At the PBEsol level, gallium incorporated on the cobalt sublattice (Ga<sub>Co</sub>) (14-fold site) in Ru<sub>2</sub>Co<sub>3</sub>Si<sub>5</sub> [P4/mmm, no. 123] (1 out of 12) shows a lattice constant a of 2.896 angstrom, a lattice parameter c of 13.62 angstrom, a ⟨d⟩ from the doped site to its 14 NNs of 2.656 angstrom and a relative variation of the volume per atom of 1.919 %.

At the PBEsol level, InBi [P4/nmm] shows a lattice constant a of 4.872 angstrom, a lattice parameter c of 4.910 angstrom, a theoretical density of 9.228 g cm⁻³, a mean NN distance of 3.107 angstrom and an average distance from Bi to its 4 nearest neighbors of 3.107 angstrom. As measured, InBi (P4/nmm) has a = 5.015, c = 4.781 Å.

According to PBEsol, Rb2LiRhCl6 [P-3m1] has a lattice constant a of 6.896 angstrom, a lattice parameter c of 6.015 angstrom, a theoretical density of 3.308 g cm⁻³, a mean NN distance of 2.570 angstrom and a minimum interatomic distance of 2.343 angstrom.

According to PBEsol, Ca<sub>6</sub>SnGeO<sub>2</sub> [Fm-3m, no. 225] has a lattice constant a of 9.460 angstrom.

At the PBE level, Ge<sub>2</sub>Si<sub>3</sub>C<sub>3</sub>Sn<sub>2</sub> [R3m, no. 160] shows a lattice constant a of 3.627 angstrom and a lattice parameter c of 45.20 angstrom.

According to PBEsol, ordered Ge<sub>1.5</sub>Si<sub>1.5</sub>N<sub>4</sub> [R-3m, no. 166] has a lattice constant a of 5.633 angstrom, a lattice parameter c of 13.88 angstrom, a theoretical density of 5.409 g cm⁻³, a mean NN distance of 1.885 angstrom and an average distance from Ge to its 4 nearest neighbors of 1.905 angstrom.

According to PBE, Mg2ZnO3 [Immm] has a lattice constant a of 3.029 angstrom, a lattice parameter b of 4.275 angstrom, a lattice parameter c of 9.073 angstrom, a theoretical density of 4.580 g cm⁻³, a mean NN distance of 2.122 angstrom and a minimum interatomic distance of 2.115 angstrom.

At the PBE level, In substituting for Sn (6-fold site) in Sn2GeSeTe2 [P3m1] (1 in 8) shows a lattice constant a of 4.297 angstrom, a lattice parameter c of 11.08 angstrom, a ⟨d⟩ from the doped site to its 6 NNs of 3.202 angstrom and a relative variation of the volume per atom of -0.946 %.

At the PBE level, BiFe2AlO6 [R3] shows a lattice constant a of 5.256 angstrom and a lattice parameter c of 14.13 angstrom.

At the LDA level, Ti<sub>3</sub>Cr<sub>3</sub>C<sub>2</sub>N<sub>4</sub> [P3m1, no. 156] shows a lattice constant a of 2.922 angstrom and a lattice parameter c of 13.99 angstrom.

According to PBE, phosphorus incorporated on the oxygen sublattice (P<sub>O</sub>) (site 4 of 8) in HfZrTi<sub>2</sub>O<sub>8</sub> [Pmm2, no. 25] (1 out of 16) has a lattice constant a of 3.932 angstrom, a lattice parameter b of 3.799 angstrom, a lattice parameter c of 12.11 angstrom, a ⟨d⟩ from the doped site to its 3 NNs of 2.704 angstrom and a relative variation of the volume per atom of 15.42 %.

At the PBE level, nickel incorporated on the zinc sublattice (Ni<sub>Zn</sub>) in ordered Mg<sub>0.5</sub>Zn<sub>0.5</sub>O [Pmn2<sub>1</sub>, no. 31] (1 out of 8) shows a lattice constant a of 3.290 angstrom, a lattice parameter b of 5.705 angstrom, a lattice parameter c of 5.218 angstrom, a ⟨d⟩ from the doped site to its 4 NNs of 1.999 angstrom and a relative variation of the volume per atom of -0.277 %.